DFT results

the chalcopyrite Sb<sub>2</sub>SnZn (100) surface was studied in r2SCAN+rVV10, where its specific surface energy equals 0.7 J m⁻².
The (112) surface of ScCo2GeC (Cmcm) (no spin) was studied in DFT-r2SCAN, where its vacuum work function equals 4.5 eV.
Within r2SCAN+rVV10, hexagonal Sb<sub>3</sub>Sc<sub>10</sub>Tl<sub>3</sub> (P-62m) is found to have a volume of 23 Å³/atom.
Within DFT-r2SCAN, monoclinic Ge<sub>2</sub>O<sub>48</sub>PtSi<sub>21</sub> (C2) (remark: the magnetic order is undecided) is found to have a largest local moment of 0.68 μB, a volume magnetization μ<sub>0M</sub> of 0.02 T and an energetic preference for ferromagnetism over the lowest-lying alternative ordering of 0.0 meV per magnetic atom.
YZn3P3 (Cmcm) (no spin) was studied in DFT-r2SCAN, where its density equals 4.64 g/cc and its cohesive energy (E<sub>coh</sub>) equals 3.42 eV/atom.
Within DFT-r2SCAN, the hexagonal Ag<sub>3</sub>Pd<sub>2</sub>Sr (20-21) surface (P6/mmm) is found to have a vacuum work function of 3.6 eV.
Ag8Hg3RhSn4Se16 (Cm) was studied in DFT-r2SCAN, where its net magnetic moment μ equals 0.0 μB/atom.
the orthorhombic GaOY<sub>3</sub> (001) surface (Cmcm) was studied in r2SCAN+rVV10, where its specific surface energy equals 1.3 J m⁻².
Within HSEsol, triclinic BeP<sub>16</sub>Sr<sub>16</sub>Zn<sub>7</sub> (P1) is found to have a calculated band gap including spin-orbit coupling of 1.40 eV, a density of 4.00 g/cc and a decomposition energy (negative if stable) of 11 meV atom⁻¹.
cubic NbSnTi<sub>2</sub> (Fm-3m) was studied in DFT-r2SCAN, where its bulk elastic modulus equals 128 GPa.
Within derived from a search for surface states (r2SCAN), triclinic ordered CuGa<sub>0.5</sub>Al<sub>0.5</sub>Se<sub>0.5</sub>S<sub>1.5</sub> (P1) (remark: may differ on a face or cut of like energy) is found to have a surface-to-bulk band gap ratio (semilocal DFT) of 100 %.
the hexagonal FeGaU (10-11) surface (P-62m) was studied in DFT-r2SCAN, where its specific surface energy equals 1.6 J m⁻².
Within r2SCAN+rVV10, trigonal S<sub>12</sub>Ta<sub>7</sub> (P-31m) (remark: the magnetic order is undecided) is found to have a largest local moment of 0.46 μB, a volume magnetization μ<sub>0M</sub> of 0.00 T, an abs((N_↑ − N_↓)/(N_↑ + N_↓)) at E<sub>F</sub> of 0.00 % and an energetic preference for ferromagnetism over the lowest-lying alternative ordering of 0.0 meV per magnetic atom.
Within DFT-r2SCAN, the (010) surface of InGaAl2O6 (Pna21) is found to have a specific surface energy of 1.6 J m⁻².
CaCdSe2 (P-4m2) was studied in r2SCAN+rVV10, without spin-orbit coupling, at 300 K, where its conduction-band density of states effective mass equals 0.22 m_e and its m*<sub>DOS</sub>,h equals 5.34 m_e.
The (013) surface of NbRuP (Pnma) was studied in DFT-r2SCAN, where its specific surface energy equals 2.3 J m⁻².
the tetragonal LaOSn (201) surface (P4/nmm) was studied in DFT-r2SCAN (remark: on (201), next to La and Sn), where its DFT-r2SCAN reaction barrier for H<sub>2</sub> dissociation starting from the free molecule and clean surface equals 0.825 eV, its H<sub>2</sub> dissociation barrier relative to the adsorbed molecule at the r2SCAN level equals 0.89 eV, its H<sub>2</sub> dissociation TS energy (r2SCAN) equals 0.83 eV and its E<sub>FS</sub>(H<sub>2</sub> dissociation, adjacent fragments, r²SCAN) equals 0.40 eV.
Within DFT-r2SCAN, monoclinic O<sub>3</sub>W (P2<sub>1</sub>/c) is found to have a calculated band gap of 2.2 eV. Experiment gives O3W (phase not stated) a band gap of 2.7 eV (indirect, approximate).
orthorhombic Fe<sub>5</sub>Ga<sub>3</sub> (Cmmm) was studied in DFT-r2SCAN, where its formation energy per atom equals -0.1 eV/atom.
Within DFT-r2SCAN, the monoclinic MgO<sub>4</sub>Te (010) surface (P2<sub>1</sub>/c) is found to have a specific surface energy of 1.2 J m⁻².
Within DFT-r2SCAN, UHfZr2C4 (R3m) is found to have a volume of 14 Å³/atom.
orthorhombic CoScSi (Pnma) was studied in DFT-r2SCAN, where its modulus of elasticity in shear equals 89 GPa and its elastic modulus equals 217 GPa.
Within DFT-r2SCAN, hexagonal C<sub>4</sub>SiV<sub>6</sub> (P6<sub>3</sub>/mmc) is found to have a formation energy per atom of -0.6 eV/atom.
Within DFT-r2SCAN, hexagonal Al<sub>6</sub>Cu<sub>4</sub>Sr (P-6m2) is found to have a modulus of elasticity in shear of 59 GPa and an elastic modulus of 146 GPa.